According to BEEF-vdW, a Mg-on-Ir substitution in A15 Mo$_{3}$Ir (1/8 substitution) has a density of states within about 0.4 eV of the Fermi energy of 1.064 states/eV per atom.

At the HISS level, MgCuVO$_{4}$ (Cmcm) shows a computed width of the largest electronic gap close to E$_{F}$ of 3.459 eV and a computed occupied-unoccupied gap of 3.459 eV.

At the DFT-PBEsol level, Co2Cu5 (C2/m) shows a bulk modulus of 184 GPa.

At the PBEsol+D3(BJ) level, H$_{3}$InNF$_{3}$ (Aem2) shows an atomic volume of 10.3 Å3/atom.

At the RPA@r2SCAN level, TaTiV2Si2 (P4mm) shows an alloy formation enthalpy from the P4/nmm parent compounds TaVSi and TiVSi of -14.12 meV atom⁻¹.

At the HSEsol level, the (11$\bar{2}$0) surface plane of LiNbO3-type MgSnO$_{3}$ (5.3-Å-thick slab) shows an E$_{vac}$ − E$_{VBM}$ of 7.47 eV.

At the r2SCAN+rVV10 level, a neutral vacant Ru site (4-fold site) in Nb$_{3}$Ru$_{5}$B$_{2}$ (P4/mbm) (40-site supercell, all Δμ = 0 relative to the elemental phases) shows an E$_{f}$ of 2.92 eV.

According to PBEsol+SOC, the (1 0 0) surface plane of UNCl (P4/nmm) (11.4-Å-thick slab) has a surface energy per unit area of 1.01 J/m2.

According to DFT-PBEsol, a Zr-on-vanadium substitution in alpha-Zn$_{3}$V$_{2}$O$_{8}$ (1/4 substitution) (remark: doubtful) has a total magnetic moment per cell of 0.493 μ_B and a maximum site-projected spin moment of 0.063 μ_B.

At the DFT-HSE06 level, the (100) surface of Rb2ZnAsH (P21/m) (13.4 Å film) shows a computed band gap E$_{g}$ of 1.86 eV.

According to EAM (force field), Ti$_{4}$PdPt$_{3}$ (Fmm2) has an atomic volume of 16.3 Å3/atom.

At the HISS level, InGa$_{2}$Sb$_{3}$ (Cmc2$_{1}$) shows a m$_{e}$* of 0.04 mₑ.

At the r2SCAN+rVV10 level, the (0 1 0) surface plane of arsenopyrite-type FeAsSe (14.5-Å-thick slab) (remark: doubtful: so small a gap may close between the k-points) shows a computed band gap E$_{g}$ of 0.06 eV. Experimentally, bulk FeAsSe (arsenopyrite type, P21/c) has a band gap of 0.6 eV (ceramic, thermal gap, from data at 600-900 K, resistivity versus temperature).

At the LMBJ level, Sr$_{3}$YRhO$_{6}$ (R$\bar{3}$c) shows a computed width of the largest electronic gap close to E$_{F}$ of 3.562 eV and a computed occupied-unoccupied gap of 3.562 eV.

According to DFT (LDA), the (0 1 0) surface plane of CuInS$_{2}$ (Pna2$_{1}$) (15.5-Å-thick slab) (remark: doubtful: it includes the strain energy of another functional's geometry) has a surface energy per unit area of 0.57 J/m2.

According to DFT-HSE06, the (1 0 1) surface plane of RbAuS$_{2}$ (P4/mbm) (14.5-Å-thick slab) has an average nearest-neighbour interatomic distance of 2.564 Å, a film thickness t from the outermost nuclear positions of 14.22 Å and a shortest nearest-neighbor distance of 2.060 Å.

At the rev-vdW-DF2 level, GeS (Imma) shows a density of states within about 0.4 eV of the Fermi energy of 0.092 states/eV per atom.

At the DFT-HSE06 level, the (1 1 0) surface plane of RuIr$_{8}$ (I4/mmm) (5.7-Å-thick slab) shows a work function φ of 5.38 eV.

According to DFT-PBEsol, a neutral vacant Cd site in CdZn$_{3}$Se$_{2}$Te$_{2}$ (Pmm2) (32-site supercell, all Δμ = 0 relative to the elemental phases) has an E$_{f}$ of 2.16 eV.

At the DFT-HSE06 level, chalcopyrite AgAlS$_{2}$ (I$\bar{4}$2d) shows a lattice parameter a of 5.741 Å and a c lattice constant of 10.39 Å. Measurements on it find a = 5.707, c = 10.28 Å (chalcopyrite, 298 K).

At the OFR2 level, ZrTa2WC4 (R3m) shows a density of states within about 0.2 eV of the Fermi energy of 0.317 states/eV per atom.

At the PBEsol+DMFT level, a (100) film of ZrCo2P2 (about 7 Å thick (on the ordered crystal's own axes), with Mn for the outermost Co) shows a largest paramagnetic-state d-shell local moment at long times of 2.224 μ_B and a maximum equal-time d-shell moment of 2.756 μ_B.

According to DFT-r2SCAN, Sc$_{5}$Si$_{3}$ (I4/mcm) has a lattice parameter a of 10.63 Å, a c lattice constant of 5.455 Å, a ρ$_{calc}$ of 3.332 g/cm3, an average nearest-neighbour interatomic distance of 2.767 Å and a shortest nearest-neighbor distance of 2.728 Å. In the lab, Sc5Si3 (P63/mcm) shows a density of 3.299 g/cm³ (X-ray).

At the r2SCAN+rVV10 level, the (1 1 0) surface plane of Fr$_{2}$NiCl$_{6}$ (Fm$\bar{3}$m) (14.5-Å-thick slab) shows an E$_{vac}$ − E$_{VBM}$ of 6.94 eV.